Calculated properties

the reactant complex of the gas-phase protolysis InCl3 + CH3SH → In(CH3S)Cl2 + HCl, singlet by PW6B95-D3(BJ)//ωB97X-D3(BJ) (remark: not checked against measurements) -> H_rel (298 K, separated reactants as zero) -83.7 kJ mol⁻¹
Si dangling bond (backed by three C) with As in place of the Si near the interface of nitrided SiO2 on the polar faces of 4H-SiC, nitrided SiO2/4H-SiC interface 1 (Si face, (0001)), 0.7 Å into the 4H-SiC by HSE06 hybrid DFT (remark: one site in one model; this method missed its lab check) -> isotropic 75As hyperfine parameter at the most spin-polarized atom in charge state +1 897.3 MHz
amorphous In-Zn-O with In:Zn = 1:2, Zn atom (with a share of the trapped electrons; neighbours O at 1.96, 1.99 and 2.02 Å; nearest metal Zn at 2.49 Å; 4.01 Å from the defect) at interstitial H (charge -1; as a hydroxyl; nearest metals Zn at 2.5 Å, Zn at 2.6 Å, Zn at 2.6 Å, In at 2.7 Å and In at 2.7 Å) by r2SCAN meta-GGA (remark: a learned potential made the glass; it may ionize in a larger cell; metals trap two of the electrons, and in HSE06 such forms are almost never as stable as charge +1; includes a lasting rearrangement of the glass) -> defect-induced increase in the s-electron population of the atom's sphere 0.07
bare GaP(110) surface, neutral N atom on P's site, 1.25 nm² supercell by rev-vdW-DF2//r²SCAN+rVV10 (remark: r2SCAN+rVV10 missed its lab check) -> E_seg (layer 6 → top layer), negative if favorable -0.13 eV, E_seg (layer 6 → layer 2), negative if favorable -0.24 eV, segregation energy from the sixth atomic layer to the third atomic layer, negative if favourable 0.08 eV, segregation energy from layer 6 to layer 4, negative if favorable -0.03 eV
clean Pt(111) surface, C atom (in C5MoO5; bonded to O, and to 3 Pt of the surface) of reacted Mo(CO)6 (split into C5MoO5 (on Pt) and CO (on Pt)), at a coverage of 0.94/nm² by r²SCAN+rVV10 (remark: other products may be lower) -> C–O bond length 1.23 Å, shortest adsorbate–surface C–Pt distance 2.04 Å, longest C–Pt(surf) bond length 2.10 Å, perpendicular height above the outermost heavy atom of the adsorbate-free substrate 1.3 Å
ordered Hf0.5Zr0.5O2 (Pc), tantalum incorporated on the hafnium sublattice neighboring silicon incorporated on the hafnium sublattice, chemically ordered alloy, most stable configuration at every charge state by r2SCAN meta-GGA (remark: not checked against measurements) -> relaxation volume ΔV_rel of the +1 charge state, Fermi energy at the valence band edge -2.0 Å³, relaxation volume at charge +1, Fermi level at the bottom of the conduction band 0.1 Å³, dE_f/dε_∥ ((001) biaxial strain, tension positive, charge state +1, EF = E_VBM) -66 meV/%, strain sensitivity of the charged-state formation energy at the VBM, q = +1, uniaxial tensile stress along [100], signed per unit tensile strain -95 meV/%
Al3Li (Pm-3m), Cl at a vacancy of Al near Al on Li's site by RPBE + defect scattering theory (remark: not checked against measurements) -> Δρ0/c in the dilute limit 13.2 μΩ cm per at.%
a-Ga2O3, O atom (bonded to 3 Ga; 3.33 Å from the defect) (the higher in coupling of 2 such) at an O vacancy holding one H (charge +1; as H on metal; the missing O was bonded to 3 Ga; nearest metals Ga at 1.8 Å, Ga at 2.1 Å, Ga at 2.4 Å, Ga at 3.2 Å and Ga at 3.5 Å) by LAK on r²SCAN geometries (remark: such values missed their lab check; a learned potential made the glass) -> ¹⁷O C_Q 4.70 MHz
monoclinic HfO2(-111), initially bare, with O replaced by 2 Br at 5.3 per nm², recoil ejection of HfBr2 from the surface, 12.2 eV recoil of HfBr2 as a whole along the outward surface normal, 3 Hf-Br and 1 Hf-O bonds to the surface, Hf 2.07 Å below the highest atom, 1.31 nm² cell, 0 K, single trajectory, departing fragment = kicked atoms plus any ligands still attached, minus any atoms that broke away by r²SCAN molecular dynamics (remark: may be off, as the trajectory didn't conserve energy well) -> sum of the atomic-sphere magnetic moments of the departing fragment at 220.09 fs 0.00 μB, sum of the atomic-sphere magnetic moments of the departing fragment at 272.49 fs 0.00 μB, sum of the atomic-sphere magnetic moments of the departing fragment at 326.73 fs 0.00 μB
amorphous In-Zn-O with In:Zn = 1:5, O atom (neighbours Zn at 1.92 Å (which has 4 O), Zn at 1.98 Å (4 O), In at 2.18 Å (6 O), In at 2.20 Å (6 O)), melt-quench model no. 1, without defects, 1 eV smearing, energy calibration from the experimental ZnO peak position by r²SCAN with half a core hole (remark: such values missed their lab check; a learned potential made the glass) -> O K-edge absorption onset at a cross section of 0.25 Mb 531.59 eV, centroid energy of the O K-edge absorption spectrum between 528 and 548 eV 538.71 eV, energy position of peak 1 of 2 in the O K-edge X-ray absorption near-edge structure 534.3 eV, E_peak (O K-edge XAS, 2nd of 2 peaks) 538.8 eV
Si-alloyed polar Pca2₁ Hf0.25Zr0.75O2 with Si on 3.12% of cation sites, cell relaxed to zero stress, single Zr24Hf7SiO64 SQS, lowest-energy polarization inversion path found with no imposed uniformity, 32 f.u. by r²SCAN+rVV10 -> average volume per cation in the transition-state structure 33.73 Å³, calculated energy band gap (at the transition state) 4.57 eV
a regular Al-O bond near the interface of amorphous Al2O3 on monolayer WSe2, 1.8 Å into the amorphous Al2O3 from interface 1, total charge 0, reaction: among the atoms of Al-O + HF, a step that breaks Al-O and O-H and forms Al-F and O-H by RPBE (remark: one path at one site in one model; a more direct path may be much lower; may include a change elsewhere in the stack; the top is that of the reactants' approach, before the bond breaks; not checked against measurements) -> ETS relative to neutral site + HF(g) 0.06 eV